DFT results

## Si(001)-(2×1) surface terminated with hydrogen except at the reaction site, band of the rock of SiH3 bonded to Ge (2 modes per cell) at the reacting site after the step SiH3Cl(g) → SiH3* + Cl* (at the two atoms of one dimer (bare Ge and bare Ge)), cell covering 2.4 square nanometres
r2SCAN+rVV10 results
remark: the product may have lower forms
harmonic wavenumber of the band's lowest mode: 508 cm-1
harmonic wavenumber of the band's highest mode: 517 cm-1

## amorphous SiO2 with 4.1 OH per nm², band of the rock of CH3 bonded to N (mixed with the bend of OH bonded to Si; umbrella of CH3 bonded to Si; the higher in wavenumber of 2 such; 2 modes per cell) at the reacting site after the step O-H* + SiMe3(NMe2) → O-SiMe2(NMe2)* + CH4, 1.5 nm² cell
r2SCAN+rVV10 results
remark: such values missed their lab check in r2SCAN+rVV10; one small patch, and a learned potential made the glass; noisy force constants; the product may have lower forms
harmonic wavenumber of the band's lowest mode: 1262 cm-1
harmonic wavenumber of the band's highest mode: 1285 cm-1